Computed values

1. 4H-carborundum, N in an interstitial position next to P at the Si position, 4H polytype, charge state 0, point group Cs: RPBE at r²SCAN's lattice N-C bond distance at the defect site 1.424 Å, P-N bond distance at the defect site 1.582 Å
2. OH-terminated amorphous HfO2 (6.7 OH nm⁻²), N atom (bonded to 2 C and Si, and to Hf of the surface) of intact adsorbed SiMe2(NMe2)2, surface concentration Γ = 0.84 nm⁻²: r²SCAN+rVV10 (remark: one small patch, and a learned potential made the glass) length of the N–C bond 1.48 Å, length of the N–Si bond 1.81 Å, distance from adsorbate N to the bonded surface Hf atom 2.66 Å, z − z(top heavy atom of the adsorbate-free surface) -1.0 Å
3. hydroxylated α-Al2O3(0001) (15.3 bridging OH/nm²), N atom (in C6H18N3Zr; bonded to 2 C and Zr; one of 3 alike) of the adsorbed product of the step O-H* + Zr(NMe2)4 → O-Zr(NMe2)3* + HNMe2, surface concentration Γ = 0.73 nm⁻²: r²SCAN+rVV10 (remark: the product may have lower forms) length of the N–C bond 1.44 Å, length of the N–Zr bond 2.09 Å, z − z(top heavy atom of the adsorbate-free surface) 2.9 Å
4. OH-terminated amorphous SiO2 (4.1 OH nm⁻²), N atom (in C5H15N2Si; bonded to 2 C and Si; accepting an H bond from O) of the adsorbed product of the step O-H* + SiMe2(NMe2)2 → O-SiMe(NMe2)2* + CH4, surface concentration Γ = 0.69 nm⁻²: r²SCAN+rVV10 (remark: one small patch, and a learned potential made the glass; the surface is metastable, as it has a lower form; the product may have lower forms) length of the N–C bond 1.47 Å, length of the N–Si bond 1.76 Å, H···A distance as acceptor A in O–H···A 1.75 Å, z − z(top heavy atom of the adsorbate-free surface) 1.2 Å
5. clean Ir(111), N atom (in C2H6N; bonded to 2 C, and to 2 Ir of the surface) of the adsorbed product of the step Hf(NMe2)4 → Hf(NMe2)3* + NMe2*, surface concentration Γ = 0.98 nm⁻²: r²SCAN+rVV10 (remark: the product may have lower forms) length of the N–C bond 1.47 Å, shortest N–Ir bond length to the surface 2.10 Å, longest N–Ir(surf) bond length 2.22 Å, z − z(top heavy atom of the adsorbate-free surface) 1.8 Å
6. bare CoSi2(111) slab whose topmost trilayer is Si–Co–Si, N atom (in C4H12NSi; bonded to 2 C and Si, and to Si of the surface) of reacted SiH3(NEt2) (split into C4H12NSi (on Co and Si) and H (on Co and Si)), surface concentration Γ = 0.91 nm⁻²: r²SCAN+rVV10 (remark: other products may be lower) length of the N–C bond 1.50 Å, length of the N–Si bond 1.88 Å, distance from adsorbate N to the bonded surface Si atom 1.97 Å, z − z(top heavy atom of the adsorbate-free surface) 2.1 Å
7. clean Al(111), N atom (bonded to 2 C and Si, and to Al of the surface) of intact adsorbed SiMe3(NMe2), surface concentration Γ = 0.91 nm⁻²: r²SCAN+rVV10 length of the N–C bond 1.49 Å, length of the N–Si bond 1.83 Å, distance from adsorbate N to the bonded surface Al atom 2.22 Å, z − z(top heavy atom of the adsorbate-free surface) 2.9 Å
8. Mo(110), with half a layer of O in threefold hollows (2×1), N atom (bonded to 2 C and Hf, and to Mo of the surface; one of 2 alike) of intact adsorbed HfCp(NMe2)3, coverage 0.89 per nm²: r²SCAN+rVV10 (remark: at best metastable, as a reacted form is lower) length of the N–C bond 1.48 Å, length of the N–Hf bond 2.30 Å, distance from adsorbate N to the bonded surface Mo atom 2.32 Å, z − z(top heavy atom of the adsorbate-free surface) 1.3 Å
9. clean GaAs(110) surface, N atom (in C6H18HfN3; bonded to 2 C and Hf; one of 2 alike) of the adsorbed product of the step Hf(NMe2)4 → Hf(NMe2)3* + NMe2*, surface concentration Γ = 0.74 nm⁻²: r²SCAN+rVV10 (remark: the product may have lower forms) length of the N–C bond 1.45 Å, length of the N–Hf bond 1.99 Å, z − z(top heavy atom of the adsorbate-free surface) 2.7 Å
10. bare amorphous InGaZnO4, N atom (bonded to 2 C and Si, and to Zn of the surface; one of 2 alike) of intact adsorbed SiMe2(NMe2)2, coverage 0.86 per nm²: r²SCAN+rVV10 (remark: one small patch, and a learned potential made the glass) length of the N–C bond 1.49 Å, length of the N–Si bond 1.79 Å, distance from adsorbate N to the bonded surface Zn atom 2.21 Å, z − z(top heavy atom of the adsorbate-free surface) 1.0 Å
11. clean β-Si3N4(0001) surface, N atom (in C2H6N; bonded to 2 C, and to Si of the surface) of the adsorbed product of the step SiMe3(NMe2) → SiMe3* + NMe2*, surface concentration Γ = 0.67 nm⁻²: r²SCAN+rVV10 (remark: the surface is metastable, as it has a lower form; the product may have lower forms) length of the N–C bond 1.45 Å, distance from adsorbate N to the bonded surface Si atom 1.70 Å, z − z(top heavy atom of the adsorbate-free surface) 1.3 Å
12. clean NiAl(110) surface, N atom (bonded to 2 C and Hf; one of 2 alike) of intact adsorbed HfCp(NMe2)3, surface concentration Γ = 1.08 nm⁻²: r²SCAN+rVV10 length of the N–C bond 1.45 Å, length of the N–Hf bond 2.05 Å, z − z(top heavy atom of the adsorbate-free surface) 5.8 Å
13. gaseous (tert-butylimido)tris(dimethylamido)tantalum (Ta(NtBu)(NMe2)3), N atom (bonded to C and Ta), isolated molecular species: r²SCAN+rVV10 length of the N–C bond 1.43 Å, length of the N–Ta bond 1.78 Å
14. clean monoclinic ZrO2(-111) surface, N atom (bonded to 2 C and Hf, and to Zr of the surface; one of 2 alike) of intact adsorbed Hf(NMe2)4, surface concentration Γ = 0.75 nm⁻²: r²SCAN+rVV10 length of the N–C bond 1.46 Å, length of the N–Hf bond 2.22 Å, distance from adsorbate N to the bonded surface Zr atom 2.31 Å, z − z(top heavy atom of the adsorbate-free surface) 1.4 Å
15. bare RuAl(110), N atom (bonded to 2 C and Si, and to Ru of the surface; one of 2 alike) of intact adsorbed SiH2(NMe2)2, coverage 1.00 per nm²: r²SCAN+rVV10 (remark: at best metastable, as a reacted form is lower) length of the N–C bond 1.46 Å, length of the N–Si bond 1.90 Å, distance from adsorbate N to the bonded surface Ru atom 2.17 Å, z − z(top heavy atom of the adsorbate-free surface) 2.4 Å
16. gaseous (dimethylamino)trimethylsilane (SiMe3(NMe2)), N atom (bonded to 2 C and Si), isolated molecular species: r²SCAN+rVV10 length of the N–C bond 1.45 Å, length of the N–Si bond 1.73 Å
17. gaseous tetrakis(dimethylamino)germane (Ge(NMe2)4), N atom (bonded to 2 C and Ge; one of 4 alike), isolated molecular species: r²SCAN+rVV10 length of the N–C bond 1.45 Å, length of the N–Ge bond 1.84 Å
18. gaseous bis(tert-butylimido)bis(dimethylamido)molybdenum (Mo(NtBu)2(NMe2)2), N atom (bonded to 2 C and Mo; one of 2 alike), isolated molecular species: r²SCAN+rVV10 length of the N–C bond 1.45 Å, length of the N–Mo bond 1.97 Å
19. bare (100)-oriented silicon surface with asymmetric dimers in a primitive (2×2) pattern, N atom (bonded to 2 C and Si, and to Si of the surface; one of 2 alike) of intact adsorbed SiH2(NMe2)2, surface concentration Γ = 0.85 nm⁻²: r²SCAN+rVV10 (remark: partly dissociated, with a bond stretched by over 18%) length of the N–C bond 1.47 Å, length of the N–Si bond 2.14 Å, distance from adsorbate N to the bonded surface Si atom 1.87 Å, z − z(top heavy atom of the adsorbate-free surface) 1.5 Å
20. clean Ru(0001), N atom (bonded to 2 C and Zr, and to Ru of the surface; one of 3 alike) of intact adsorbed Zr(NMe2)4, surface concentration Γ = 0.99 nm⁻²: r²SCAN+rVV10 length of the N–C bond 1.46 Å, length of the N–Zr bond 2.16 Å, distance from adsorbate N to the bonded surface Ru atom 2.22 Å, z − z(top heavy atom of the adsorbate-free surface) 2.3 Å
21. clean TiN(100) surface, N atom (in C2H6N; bonded to 2 C, and to Ti of the surface) of the adsorbed product of the step HfCp(NMe2)3 → Hf(C5H5)(NMe2)2* + NMe2*, surface concentration Γ = 0.86 nm⁻²: r²SCAN+rVV10 (remark: the program warned about the relaxation's electronic state; the product may have lower forms) length of the N–C bond 1.44 Å, distance from adsorbate N to the bonded surface Ti atom 2.01 Å, z − z(top heavy atom of the adsorbate-free surface) 2.1 Å
22. clean W(110), N atom (in C8H23N4Ti; bonded to 2 C and Ti) of reacted Ti(NMe2)4 (split into C8H23N4Ti (on W) and H (on W)), surface concentration Γ = 0.88 nm⁻²: r²SCAN+rVV10 (remark: other products may be lower) length of the N–C bond 1.45 Å, length of the N–Ti bond 1.95 Å, z − z(top heavy atom of the adsorbate-free surface) 4.6 Å
23. gaseous (tert-butylimido)tris(diethylamido)niobium (Nb(NtBu)(NEt2)3), N atom (bonded to C and Nb), isolated molecular species: r²SCAN+rVV10 length of the N–C bond 1.44 Å, length of the N–Nb bond 1.77 Å
24. hydroxylated hexagonal La2O3(0001), with 10.0 OH per nm², N atom (in C4H12HfN2; bonded to 2 C and Hf; one of 2 alike) of the adsorbed product of the step O-H* + O-Hf(NMe2)3* → (O)2Hf(NMe2)2* + HNMe2 (earlier: Hf(NMe2)4 binds at O-H and loses NMe2 as HNMe2), coverage 0.83 per nm²: r²SCAN+rVV10 (remark: one of several forms of this termination; the surface is metastable, as it has a lower form; the product may have lower forms) length of the N–C bond 1.44 Å, length of the N–Hf bond 2.10 Å, z − z(top heavy atom of the adsorbate-free surface) 2.8 Å
25. clean c-TaN(100) with a distorted structure, N atom (bonded to 2 C and Si, and to Ta of the surface; one of 2 alike) of intact adsorbed SiMe2(NMe2)2, surface concentration Γ = 0.65 nm⁻²: r²SCAN+rVV10 (remark: the thin slab distorts; the surface is metastable, as it has a lower form; partly dissociated, with a bond stretched by over 18%) length of the N–C bond 1.47 Å, length of the N–Si bond 2.06 Å, distance from adsorbate N to the bonded surface Ta atom 2.29 Å, z − z(top heavy atom of the adsorbate-free surface) 1.8 Å
26. gaseous tetrakis(dimethylamido)tin (Sn(NMe2)4), N atom (bonded to 2 C and Sn; one of 4 alike), isolated molecular species: r²SCAN+rVV10 length of the N–C bond 1.45 Å, length of the N–Sn bond 2.03 Å
27. clean Cu(111), N atom (bonded to C and N, and to Cu of the surface) of intact adsorbed 1,2,4-triazole, surface concentration Γ = 1.14 nm⁻²: r²SCAN+rVV10 length of the N–C bond 1.33 Å, N-N bond distance 1.35 Å, distance from adsorbate N to the bonded surface Cu atom 2.01 Å, z − z(top heavy atom of the adsorbate-free surface) 2.2 Å
28. bare AlN(10-10), N atom (in C2H6N; bonded to 2 C, and to Al of the surface) of the adsorbed product of the step SiMe3(NMe2) → SiMe3* + NMe2*, coverage 1.08 per nm²: r²SCAN+rVV10 (remark: the product may have lower forms) length of the N–C bond 1.45 Å, distance from adsorbate N to the bonded surface Al atom 1.83 Å, z − z(top heavy atom of the adsorbate-free surface) 1.9 Å
29. clean Rh(111), N atom (bonded to 2 C and Si, and to Rh of the surface; one of 2 alike) of intact adsorbed SiH(NMe2)3, surface concentration Γ = 1.01 nm⁻²: r²SCAN+rVV10 (remark: partly dissociated, with a bond stretched by over 18%; at best metastable, as a reacted form is lower) length of the N–C bond 1.47 Å, length of the N–Si bond 2.02 Å, distance from adsorbate N to the bonded surface Rh atom 2.11 Å, z − z(top heavy atom of the adsorbate-free surface) 2.2 Å
30. bare C54-TiSi2(001), N atom (bonded to 2 C and Hf, and to Ti of the surface; one of 2 alike) of intact adsorbed HfCp(NMe2)3, coverage 0.64 per nm²: r²SCAN+rVV10 (remark: the thin slab distorts; the surface is metastable, as it has a lower form; partly dissociated, with a bond stretched by over 18%) length of the N–C bond 1.48 Å, length of the N–Hf bond 2.28 Å, distance from adsorbate N to the bonded surface Ti atom 2.19 Å, z − z(top heavy atom of the adsorbate-free surface) 2.3 Å
31. clean InP(110) surface, N atom (in C6H18HfN3; bonded to 2 C and Hf; one of 2 alike) of the adsorbed product of the step Hf(NMe2)4 → Hf(NMe2)3* + NMe2*, surface concentration Γ = 0.68 nm⁻²: r²SCAN+rVV10 (remark: the product may have lower forms) length of the N–C bond 1.45 Å, length of the N–Hf bond 1.99 Å, z − z(top heavy atom of the adsorbate-free surface) 2.7 Å